Calculated properties

formula & system & method & remark & result \\
\hline
bare β-Si3N4(0001) & surface Si atom (bonded to 3 N, and to C of the adsorbate; 0.2 Å below the adsorbate-free surface's top heavy atom; one of 3 alike) beside reacted SiMe4 (split into C4H9Si (on Si) and 3 × H (on N)), coverage 0.67 per nm² & PBEsol ΔSCF on r²SCAN+rVV10 geometries & its lab check passed, but had no case like this; the surface is metastable, as it has a lower form; other products may be lower & core-level Si 2p3/2 binding energy (from the vacuum level of the adsorbate-free surface, calibrated to one measured line) 106.98 eV; core-level Si 2p3/2 binding-energy shift (relative to the substrate's own line) 0.26 eV \\
(101) face of alpha-cristobalite (SiO₂) bearing 4.9 fluorine atoms per square nanometer & Si atom (bonded to 2 N and 2 C) of intact adsorbed SiMe2(NMe2)2, surface coverage 0.61 nm⁻² & PBEsol ΔSCF on r²SCAN+rVV10 geometries & its lab check passed, but had no case like this & core-level Si 2p3/2 binding energy (from the vacuum level of the adsorbate-free surface, calibrated to one measured line) 107.24 eV; core-level Si 2p3/2 binding-energy shift (relative to the substrate's own line) -2.26 eV \\
CH₃-terminated Si(111) (one CH₃ per surface Si atom) & surface Si atom (bonded to 3 Si, and to O of the adsorbate; 2.0 Å below the adsorbate-free surface's top heavy atom) beside reacted N2O (turned into CH3N2O (with CH3 from the slab, on Si)), surface coverage 0.87 nm⁻² & r²SCAN ΔSCF on r²SCAN+rVV10 geometries & other products may be lower & core-level Si 2p3/2 binding energy (from the vacuum level of the adsorbate-free surface, calibrated to one measured line) 103.95 eV; core-level Si 2p3/2 binding-energy shift (relative to the substrate's own line) 0.90 eV; initial-state part of the Si 2p3/2 shift (relative to the substrate's own line) 0.63 eV; final-state (screening) part of the Si 2p3/2 shift (relative to the substrate's own line) 0.27 eV \\
hydroxylated α-Al₂O₃(0001) termination with 15.3 μ-OH/nm² & Si atom (in a molecule with no bond to the surface; bonded to 4 O) of intact adsorbed Si(OEt)4, surface coverage 0.73 nm⁻² & HSE06 ΔSCF on r²SCAN+rVV10 geometries & its lab check passed, but had no case like this & core-level Si 2p3/2 binding energy (from the vacuum level of the adsorbate-free surface, calibrated to one measured line) 107.09 eV \\
bare Si₀.₅Ge₀.₅(100) in the p(2×2) buckled-dimer reconstruction & Si atom (bonded to 3 C and Cl) of intact adsorbed SiMe3Cl, surface coverage 0.82 nm⁻² & HSE06 ΔSCF on r²SCAN+rVV10 geometries & its lab check passed, but had no case like this; one random arrangement of the alloy; at best metastable, as a reacted form is lower & core-level Si 2p3/2 binding energy (from the vacuum level of the adsorbate-free surface, calibrated to one measured line) 106.81 eV; core-level Si 2p3/2 binding-energy shift (relative to the substrate's own line) 2.59 eV \\